Simulation summary

## MgGa2GeN4 [No. 121]
WC results
CBM effective mass: 0.18 mₑ

## CsRbK2Br4 (cesium rubidium potassium bromide) [No. 10]
TPSS results
CBM effective mass: 0.39 mₑ

## BaSrBi2S5 (barium strontium bismuth sulfide) [No. 8]
r2SCAN results
CBM effective mass: 0.41 mₑ

## MgCd3SeTe3 [No. 156]
rMS-RPBEl results
CBM effective mass: 0.12 mₑ

## Rb2Be2BrCl5 [Cm]
PBEsol results
CBM effective mass: 0.43 mₑ

## C4F12P2 [No. 2]
r2SCAN+D3(BJ) results
remark: doubtful
CBM effective mass: 3.89 mₑ

## GaAlB2N4 [No. 8]
TM results
CBM effective mass: 0.74 mₑ

## Ca2AsF [No. 59]
r2SCAN+D4 results
CBM effective mass: 0.32 mₑ